| crystal | case | theory | remark | binding energy of the Mo 3d5/2 photoemission line (zero at the Fermi level, calibrated using one measured line) [eV] | Mo 3d5/2 binding energy shift relative to the substrate peak [eV] |
|---|---|---|---|---|---|
| clean Mo(110) surface | surface Mo atom (bonded to 10 Mo, and to Mo and Cl of the adsorbate; 0.1 Å above the adsorbate-free surface's top heavy atom; one of 2 alike) beside reacted MoOCl4 (split into ClMoO (on Mo) and 3 × Cl (on Mo)), coverage 0.89 per nm² | PBEsol ΔSCF on r2SCAN+rVV10 geometries | its lab check passed, but had no case like this; other products may be lower | 227.83 | -0.07 |